Simulation summary

Y3RuO7 (space group Amm2), Mössbauer hyperfine parameters of 99Ru by r²SCAN → Ru isomer shift δ (vs. Ru metal) 0.10 mm/s, quadrupole coupling eQV_zz at the Ru site 0.48 mm/s, EFG Vzz (Ru) 6.23 ×10²¹ V/m², asymmetry parameter of the electric field gradient at Ru 0.34
Mg4Ni5Sn6 (space group R3m) by r²SCAN → Bader partial charge averaged over Mg sites 1.57 e, Bader partial charge averaged over Ni sites -1.05 e, Bader partial charge averaged over Sn sites -0.17 e
Y2Au3Ga6 (space group P-62m) by r²SCAN → density of states at the Fermi level with spin-orbit coupling 0.37 per eV per atom
TiSbO3Cl (space group C2/m) by r2SCAN+rVV10 → mh* (DOS) 4.5 mₑ, hole effective density of states (Nv) at room temperature 2.4e+20 per cm³, energy offset between the first and second valence bands 0.00 eV
RbBa4Sb3O (space group I4/mcm) by r2SCAN+rVV10 → energy above the ground-state hull 0.0 meV atom⁻¹, atomisation energy per atom 3.90 eV per atom, mass per unit volume 5.11 g cm⁻³, DFT+SOC formation energy -1.568 eV per atom
La2CoAuC (space group P4/mmm) by r²SCAN → interband ε2 at 3 eV 7.3, interband ε2 at 5 eV 6.7
V6FeRh (space group Cmmm) by r²SCAN → V 3d orbital occupancy per atom 4.0, barycentre of the filled part of the V 3d band referenced to the Fermi energy -1.71 eV, Fe 3d orbital occupancy per atom 6.8, barycentre of the filled part of the Fe 3d band referenced to the Fermi energy -2.47 eV, Rh 4d orbital occupancy per atom 8.2, barycentre of the filled part of the Rh 4d band referenced to the Fermi energy -4.00 eV
LaEu2SnN (space group P4/mmm) by r2SCAN+rVV10 → net magnetic moment μ 2.80 μB per atom
Ca2TaPt4Ge3 (space group P-4m2) by r²SCAN → CIELAB lightness L* 73, CIELAB a* 1, b* value -3, CIE 1976 a,b chroma 3
Y3Pt5 (space group Cmmm) by r²SCAN → formation energy from the elements -1.14 eV per atom
ZrTaOs (space group Imma) by r²SCAN → shortest Ta–Os distance 2.66 Å, shortest Zr–Os distance 2.98 Å
AgHg(BF4)F2 (space group P1) by r2SCAN+rVV10 shifted to the HSE06 gap → threshold energy for direct absorption of 1 per micrometer 4.26 eV, calculated excess of the optical onset over the energy gap 0.40 eV, threshold energy for direct absorption of 10 per micrometer 5.59 eV, α_direct at λ = 589 nm 0.00 per μm, photovoltaic efficiency limit of a 0.5 μm film from direct optical transitions 0.0 %
MgPd6Sb2 (space group P-62m) by r²SCAN → free-carrier plasma frequency 4.18 eV, √⟨v_F²⟩ 5.63 ×10⁵ m/s, interconnect figure of merit ρλ 17.1 ×10⁻¹⁶ Ω m², lowest Drude plasma frequency 3.85 eV, ωp,max 4.77 eV, product of bulk resistivity and mean free path (ρ0λ) along the optimal axis 12.8 ×10⁻¹⁶ Ω m²
BaAgZnF7 (space group P2_1/c) by r²SCAN → energy separation to the next valence band of the same spin 0.00 eV
Ca(ClO4)2·4H2O (space group P-1) by r2SCAN with spin–orbit coupling → spin splitting of the valence band 0.00 meV, valence-band linear Rashba/Dresselhaus spin-splitting coefficient 0.00 eV Å, CB spin splitting 0.00 meV, spin-splitting strength α in the conduction band 0.00 eV Å
DyPtSn (space group P-62m) by r²SCAN → wavelength of the dip in reflectivity 460 nm, reflectance at the dip 40 %
In2Se5 (space group Cc) by r2SCAN+rVV10 shifted to the HSE06 gap → RI at 589 nm (along b) 3.22, na(589 nm) 3.23, n(589 nm, E ⊥ ab) 3.35
C8H6FKO3 (space group P2_1/c) by r2SCAN+rVV10 shifted to the HSE06 gap → RI at 589 nm (along b) 1.62, principal refractive index at 589 nm (axis inclined 30° to c) 1.68, refractive index at 589 nm in a direction 28° from the a axis 1.81
LaCuGa (space group P-6m2) by r²SCAN → (ρλ)_max (worst transport axis) 29.0 ×10⁻¹⁶ Ω m²
Ca2Pt4ZnSn3 (space group P-4m2) by r²SCAN → interband ε2 at 3 eV 7.4, interband ε2 at 5 eV 6.4
RbCaErBr6 (space group P-31c) by r2SCAN+rVV10 → energy offset between the first and second valence bands 0.00 eV
Ca8Pt2Au3 (space group Cmmm) by r²SCAN → density of states at the Fermi level with spin-orbit coupling 0.45 per eV per atom
Sc4VRu5 (space group P4/mmm) by r²SCAN → absorptive part ε2 of the interband dielectric function averaged from 800 to 2500 nm 28
KLi4Zn3F12 (space group Im-3) by r²SCAN → calculated band gap Eg 0.00 eV